interstitial O in amorphous InGaZnO4 (cooled at 3 K/ps), at a site where it rests at charge 0 as a peroxide ion, with O bonded to Ga at 2.02 Å, In at 2.22 Å, and O bonded to In at 2.16 Å, In at 2.24 Å, Fermi level at the conduction band minimum, against ½O2 / HISS (remark: a learned potential made the glass; not checked against measurements, and a related check on crystals missed; a single hole may be bound too weakly; one site in one model) / defect formation energy, q = -1 0.09 eV
amorphous SiO2 film surface with an areal OH density of 4.1/nm², reaction O-H* + MoO2Cl2 → O-MoO2Cl* + HCl at a full inhibitor layer of acetylacetone (enol) (bound by Hacac → C5H7O2* + H*; 0.7 per nm²), 1.45 nm² cell, gas at 10 Pa / transition-state theory on HSE06-D3(BJ)//r2SCAN+rVV10 (remark: not checked against measurements; one patch of a glass that a learned potential made; the slab has a lower form; with estimated vibrations) / log10 of the net turnover frequency in s⁻¹ at 250 °C, neglecting competing reactions 1.7 / log10 of the net turnover frequency in s⁻¹ at 400 °C, neglecting competing reactions 1.3 / log10 of the net turnover frequency in s⁻¹ at 550 °C, neglecting competing reactions 1.1